First-principles data

Calculations on RuRhAl2 (Fm-3m) (on the lattice of RuNiAl2) with optB88-vdW yield a density of states within about 0.2 eV of the Fermi level of 0.271 states/eV per atom and a mean Fermi velocity of 8.535 10⁵ m/s.